Cd14SnTe16 (I-42m, no. 121) was studied in r²SCAN+rVV10, where its G equals 10 GPa and its Young modulus equals 27 GPa.

Within r²SCAN+rVV10, K2VSbSeS4 (Pnma, no. 62) is found to have a bulk modulus B of 16 GPa.

Within r²SCAN+rVV10, Ir2Te3S (P63/mmc, no. 194) (spin-paired calculation) is found to have a ΔHf of -0.30 eV per atom.

La3Ga2Se7 (P21) was studied in r²SCAN+rVV10, where its G equals 23 GPa and its Young modulus equals 61 GPa.

Li2MgCl4 (Imma) was studied in r²SCAN+rVV10, where its D_calc equals 2.16 g cm⁻³, its energy above the convex hull of competing phases equals -1 meV/atom and its E_coh per atom equals 3.64 eV per atom.

AlAsO4 (P-421m) was studied in DFT-HSE06, where its calculated energy band gap equals 3.45 eV.

Within r²SCAN, with faces that a learned potential relaxed and DFT didn't, Hf3InB4 (P-6m2, no. 187) is found to have a formation energy of a 5 nm nanoparticle from MLIP-relaxed slabs (no DFT relaxation) of -0.631 eV per atom.

Cu14MgO16 (P1, no. 1) was studied in r²SCAN+U+rVV10, where its G equals 43 GPa and its Young modulus equals 115 GPa.

the Cd2Al2Te5(001) surface (C2, no. 5) was studied in r²SCAN+rVV10, where its γ_surf equals 0.40 J m⁻².

Ba(O2)2 (R-3m) was studied in r²SCAN+rVV10, where its energy above the convex hull of competing phases equals 21 meV/atom and its electronic DOS g(EF) equals 0.20 per eV per atom.

Cu3VO4 (P-1, no. 2) was studied in r²SCAN+U, where its bulk modulus B equals 112 GPa.

the KPt3Ga2(20-21) surface (P6/mmm, no. 191) was studied in DFT-r2SCAN, where its γ_surf equals 1.05 J m⁻².

SiCH2 (P3m1, no. 156) was studied in DFT-HSE06, where its calculated direct band gap equals 6.25 eV.

Within DFT-r2SCAN, the ScVRu2(100) surface (P4/mmm, no. 123) is found to have a γ_surf of 2.43 J m⁻².

Within GW (G0W0@r²SCAN), GeB4O7 (Pmn21, no. 31) (start: r²SCAN) is found to have a calculated energy band gap of 6.82 eV.

Within DFT-r2SCAN, the Hf2MnIr(311) surface (Fm-3m, no. 225) (spin-paired calculation) is found to have a work function of 3.73 eV.

Sc2S3 (C2/m) (element: S) was studied in r²SCAN+D4, where its formation energy of a surface S vacancy equals 3.73 eV.

Rb6K2Na3InAl4F24 (R3m, no. 160) was studied in DFT-HSE06, where its calculated energy band gap equals 6.32 eV.

Within r²SCAN+rVV10, Cs2MgS3 (C2/m, no. 12) is found to have a V/N of 30.6 Å³ per atom.

the ScIn2F7(010) surface (Cm, no. 8) was studied in DFT-r2SCAN, where its γ_surf equals 0.72 J m⁻².

NaZn3AlSe5 (P212121, no. 19) was studied in DFT-HSE06, where its calculated direct band gap equals 2.79 eV.

GdSnI8O23F (P1, no. 1) was studied in DFT-r2SCAN, where its G equals 15 GPa and its Young modulus equals 39 GPa.

Within DFT-r2SCAN, the Rh12Pt2As7(3-1-21) surface (R-3, no. 148) is found to have a work function of 4.74 eV.

Within r²SCAN+D4, LaAlN2 (I-42d) is found to have a D_calc of 5.77 g cm⁻³ and an energy above the convex hull of competing phases of 171 meV/atom.